DFT results

crystal	case	method	remark	result
AlAs (aluminium arsenide)	Al vacancy, charge -3, defect conc. 1E20 cm-3, w/o free-carrier scattering	r2SCAN + T-matrix and Boltzmann transport	this method missed its lab check on dopants that give free carriers; the defect's scattering is probably a little low; the change in the bonds probably reaches beyond the atoms calculated; a lower structure may have been missed; this charge state may not be the stable one	lattice thermal conductivity (LTC) at T = 200 K 40.1 W/(m K); lattice thermal conductivity (LTC) at T = 400 K 24.4 W/(m K); lattice thermal conductivity (LTC) at T = 600 K 18.2 W/(m K)
wurtzite BeO containing 50 at.% zinc relative to total cations	no applied stress, one SQS realization with cell contents Be24Zn24O48	r2SCAN	not checked against measurements	a 2.975 Å; cell length c 4.768 Å